- Ag13Cu4Te3I15 (space group Pmm2), (010) surface: r²SCAN+rVV10 surface energy 0.22 J m-2